DFT results

Q: What does DFT (LDA) give for AlSeI in C2/m?
A: The mean atomic volume is 30.3 Å³ per atom.

Q: What does DFT-HSE06 give for K₂GaAlO₄ in P2/m?
A: The density is 4.266 g/cc, the mean distance to the closest neighbouring atom is 2.140 angstrom, the lattice constant a is 5.188 angstrom, the unit cell dimension b is 2.991 angstrom, the unit cell dimension c is 6.238 angstrom and the conventional unit-cell parameter β is 106.1 deg.

Task: estimate the DFT-r2SCAN result for LaSb2O4I in P4/mmm.
Answer: mean atomic volume 18.4 Å³ per atom

Q: What does rev-vdW-DF2 give for Pt2AgGa in Fmmm?
A: The DOS within ~0.4 eV of E_F is 0.270 states/eV per atom.

Task: estimate the DFT-r2SCAN result for SrCaSc₄O₈ in F4̄3m ((110) in-plane biaxial strain of +1.5%).
Answer: lowest zone-center optical phonon frequency (negative if imaginary) 150.1 cm⁻¹

Q: What does DFT-HSE06 give for CuNiO₂ in C2/m ((001) in-plane biaxial strain of -0.5%) (remark: doubtful)?
A: The magnetic moment is 0.25 μB per atom.

Q: What does DFT-r2SCAN give for BaSrGeSe4 in Pm?
A: The formation enthalpy is -1.54 eV/atom.

Task: estimate the DFT-r2SCAN result for zinc-blende AlP in F4̄3m ([110] axis strained uniaxially by +1%).
Answer: mean atomic volume 20.6 Å³ per atom

Q: What does DFT-r2SCAN give for Zn₄SSe₂Te in R3m?
A: The electron effective mass is 0.14 m_0.

Q: What does WC give for AlB₃P₂Bi₂ in Cmm2?
A: The calculated bandgap is 0.00 eV.

Q: What does DFT-r2SCAN give for Zr₄CN₃ in Amm2 (constrained to the Nb₄CN₃ lattice)?
A: The dimensionless electron–phonon coupling λ_el-ph is 0.838 and the electron MFP at room temperature is 2.744 nm.

Task: estimate the DFT-r2SCAN result for K2GeCl6 in I4/m (+4.5% shear strain between [100] and [001]).
Answer: lowest zone-center optical phonon frequency (negative if imaginary) 28.15 cm⁻¹, mean high-frequency relative permittivity 2.831 and zero-frequency electronic refractive index (directional average) 1.683

Task: estimate the PBEsol+DMFT result for Mn3Sn in Pm-3m (remark: not the ground state).
Answer: long-time d-shell moment in the paramagnet (maximum over sites) 3.494 Bohr magnetons and maximum short-time (τ = 0) d-shell moment 3.650 Bohr magnetons

Task: estimate the MS-B86bl result for ZrCuSi₂ in P4/nmm.
Answer: formation enthalpy -0.51 eV/atom

Task: estimate the DFT-HSE06 result for Ti₄P₅ in I4/m.
Answer: mean atomic volume 16.3 Å³ per atom

Q: What does DFT-PBEsol give for KTlCu₄Nb₂S₈ in Pm ((100) in-plane biaxial strain of +1%)?
A: The mean atomic volume is 22.9 Å³ per atom.